Simulation summary

According to DFT (r2SCAN), a NaCu4Sb2(0001) slab (space group R-3m) has a surface energy of 0.3 J/m².